First-principles data

| crystal | symmetry | case | theory | remark | result |
|---|---|---|---|---|---|
| Ba3CaO4 (barium calcium oxide) | Amm2, no. 38 | - | r2SCAN meta-GGA | - | formation energy -2.8 eV per atom |
| double perovskite Ca2MgWO6 | - | hole transport | HSE06 + spin-orbit coupling | The holes are so heavy that they may hop rather than move in bands, which the calculation assumes | highest power factor normalised by the relaxation time at room temperature 8.9 ×10¹⁰ W/(m K² s); highest power factor normalised by the relaxation time at 600 K 12 ×10¹⁰ W/(m K² s); highest power factor normalised by the relaxation time at 900 K 14 ×10¹⁰ W/(m K² s) |
| Ca2ZrO4 (calcium zirconium oxide) | Pbam, no. 55 | electron transport | r²SCAN + spin-orbit coupling | - | maximum power factor per unit relaxation time (PF/τ) for Seebeck magnitudes ≥ 100 μV/K at room temperature 5.4 ×10¹⁰ W/(m K² s) |
| chalcopyrite CdGeP2 | I-42d | - | r2SCAN meta-GGA | signs depend on the cell's orientation | piezoelectric stress coefficient e14 0.13 C/m²; piezoelectric stress coefficient e36 -0.06 C/m² |
| Zr2N (zirconium nitride) | P4_2/mnm, no. 136 | - | r2SCAN meta-GGA | - | formation energy -1.4 eV per atom |
| Al2Se5 (aluminum selenide) | C2/m, no. 12 | electron transport | r²SCAN + spin-orbit coupling | - | thermoelectric power (TEP) at 600 K with doping of 1e+18 per cubic centimetre -583 uV/K; thermoelectric power (TEP) at 600 K with doping of 1e+19 per cubic centimetre -386 uV/K; thermoelectric power (TEP) at 600 K with doping of 1e+20 per cubic centimetre -200 uV/K; thermoelectric power (TEP) at 600 K with doping of 1e+21 per cubic centimetre -35 uV/K |
| LiMnPO4 | Cmcm, no. 63 | at 600 K | r²SCAN+U | - | 3rd-order/2nd-order force ratio in percent for thermal displacements with classical statistics 21; percentage contribution of four-phonon processes to the scattering of heat-carrying phonons 17; percentage contribution of tunneling to thermal conductivity 20 |
| Ba2MoO3F4 | Cc, no. 9 | - | r2SCAN meta-GGA | - | elastic stiffness constant C44 27.7 GPa; elastic stiffness constant C55 29.4 GPa; elastic stiffness constant C66 33.2 GPa; elastic stiffness constant C15 -12.9 GPa; elastic stiffness constant C25 0.4 GPa; elastic stiffness constant C35 -5.2 GPa |